| Crystal | Space group | Functional | Longitudinal sound velocity vl (polycrystalline) [km/s] | Polycrystalline transverse sound velocity [km/s] | Debye temperature from elastic wave velocities [K] | lab value |
|---|---|---|---|---|---|---|
| Y6In2C | Fm-3m | MACE-MPA-0 (machine-learned potential) | 4.285 | 2.636 | 291.7 | - |
| cubic antiperovskite Ba3SnO | - | DFT (LDA) | 3.734 | 2.187 | 231.5 | - |
| NbCrB8 | C2/m | DFT-PBEsol | 10.90 | 6.820 | 1111 | - |
| CoNi3B4 | Pm | DFT-PBEsol | 7.876 | 4.113 | 691.2 | - |
| Si8C2SnGe5 | Fmm2 | PET-MAD-S 1.6 (machine-learned potential) | 6.417 | 3.696 | 460.7 | - |
| Hf5TiPdSb | Pmm2 | DFT-PBEsol | 4.058 | 2.153 | 266.4 | - |
| Ga5P2As2Sb | C2 | DFT (r2SCAN) | 5.257 | 3.115 | 362.4 | - |
| C | Fd-3m | DFT-PBEsol | 18.03 | 12.19 | 2231 | longitudinal speed of sound = 18.2 km/s (cubic), transverse speed of sound = 12.31 km/s (cubic, 298 K, quasi-isotropic), Debye temperature = 2240 K (diamond, 0 K) |
| MgZrPtPd | F-43m | EAM (force field) | 4.754 | 1.978 | 253.1 | - |
| InAl3P3Sb | Pm | DFT-PBEsol | 5.728 | 3.159 | 365.2 | - |
| KTlCl2 | Fm-3m | PET-OMat-S (machine-learned potential) | 2.649 | 1.341 | 145.5 | - |
| Mg2Cd2SeTe3 | Amm2 | DFT (LDA) | 3.628 | 1.622 | 173.7 | - |